How well do first-principles methods describe Li2PbGeS4 (I-42m)?

Lattice constant a: calculated: BEEF-vdW 6.528 Å; r2SCAN 6.518 Å; rev-vdW-DF2 6.524 Å; HSE06 6.509 Å; r²SCAN+D4 6.502 Å; LDA 6.421 Å; HSE06+D3 6.427 Å; PBE 6.54 Å; PBE0 6.512 Å; rVV10 6.546 Å; vdW-DF3-opt2 6.512 Å; AM05 6.518 Å; revPBE+D3 6.457 Å; PBEsol 6.498 Å | measured: 6.522 Å (tetragonal, 173 K)
Density: calculated: r2SCAN 4.18 g/cm³; HSE06+D3 4.46 g/cm³; PBE 4.1 g/cm³; r²SCAN+rVV10 4.25 g/cm³; PBEsol 4.323 g/cm³; HSE06 4.207 g/cm³; optB86b-vdW 4.22 g/cm³; r²SCANh 4.21 g/cm³ | measured: 4.244 g/cm³ (tetragonal, 173 K, calculated from X-ray cell)
Band gap: calculated: mBJ 3.03 eV; PBE0 3.72 eV; optB88-vdW 2.18 eV; HSE06, on the r²SCAN structure 3.05 eV; DD-r²SCANH with spin-orbit coupling, on the r²SCAN structure 2.48 eV; PBE+D3 2.21 eV; LDA 2.05 eV; B3LYP 3.31 eV; TASK, on the r²SCAN structure 3.36 eV; PBEsol 2.14 eV; HSE06 3.05 eV; revPBE 2.23 eV; GLLB-SC, on the r²SCAN structure 3.89 eV; M06-SX 3.39 eV | measured: 2.41 eV (tetragonal)